{"compound": "MgO", "space_group": "Fm-3m", "system": "Cd on Mg's site, charge +1, spin 1/2, about D2h symmetry, nucleus: Mg with 6 O at 2.05 to 2.12 Å, 2.12 Å from the atom with the most spin, mean of 2 alike", "method": "DD-PBE0 on HSE06 geometries", "remark": "the isotropic part lacks core polarization", "isotropic ²⁵Mg hyperfine coupling a [MHz]": 0.94, "axial ²⁵Mg hyperfine coupling b (A∥ = a + 2b) [MHz]": -0.42}
{"compound": "a-InGaZnO (In:Ga:Zn = 10:1:1)", "system": "O atom (bonded to 3 In; 3.26 Å from the defect) at an O vacancy holding one H (charge +1; as H on metal; the missing O was bonded to 1 In, 1 Ga and 1 Zn; nearest metals Ga at 1.8 Å, Zn at 2.0 Å, In at 2.2 Å, In at 3.3 Å and In at 3.7 Å)", "method": "r²SCAN", "remark": "not checked against measurements; a learned potential made the glass; the structure isn't a minimum in HSE06; without the cell's charged background, about 0.2 eV higher per unit of positive charge; with the core hole its sign may differ", "initial-state O 1s binding-energy shift (relative to its element's mean in the defect-free film) [eV]": -0.64, "initial-state O 1s binding-energy shift (relative to the same atom without the defect) [eV]": 0.14}